{"compound": "ClF3 adsorbed on hydroxylated monoclinic HfO2(-111), with 2.3 terminal OH and 2.3 bridging OH per nm²", "system": "coverage 0.76 per nm², intact", "method": "r²SCAN+rVV10", "remark": "not checked against measurements; partly dissociated, with a bond stretched by over 18%; at best metastable, as a reacted form is lower in r2SCAN+rVV10", "adsorption energy (negative if bound) [eV]": -2.11}
{"compound": "Ni(PF3)4 on an otherwise clean Cu(111) surface", "system": "molecularly adsorbed at 1.14 per nm²", "method": "rev-vdW-DF2", "remark": "the same calculation in r2SCAN+rVV10 missed its lab check; at best metastable, as a reacted form is lower in r2SCAN+rVV10", "adsorption energy (negative if bound) [eV]": -0.46}
{"compound": "BuOH adsorbed on TiN(111), with a full layer of O in the places of the next N, and H on one O in three", "system": "molecularly adsorbed at 1.08 per nm²", "method": "rev-vdW-DF2", "remark": "not checked against measurements; an idealized termination", "adsorption energy (negative if bound) [eV]": -0.87}
{"compound": "clean p(2×2) Ge(100) with tilted (buckled) surface dimers and adsorbed HCHO", "system": "molecularly adsorbed at 0.78 per nm²", "method": "HSE06-D3//r²SCAN+rVV10", "remark": "the same calculation in r2SCAN+rVV10 missed its lab check", "adsorption energy (negative if bound) [eV]": -1.28}